Computed values

Calculations on an In atom (neighbours O at 2.16, 2.22, 2.27, 2.32 and 2.49 Å; H at 1.78 Å; nearest metal Zn at 3.15 Å; 1.78 Å from the defect) at two interstitial H from a split H2 (charge 0; as one H on metal and a hydroxyl; the metals nearest to either H are In at 1.8 Å, In at 2.6 Å, In at 2.6 Å, In at 2.6 Å and In at 2.7 Å) in amorphous In-Ga-Zn oxide (In:Ga:Zn = 4:1:1) with HSE06 ΔSCF on r2SCAN geometries (remark: not checked against measurements; a learned potential made the glass) yield a core-level In 3d binding-energy shift (relative to its element's mean in the defect-free film) of 0.03 eV.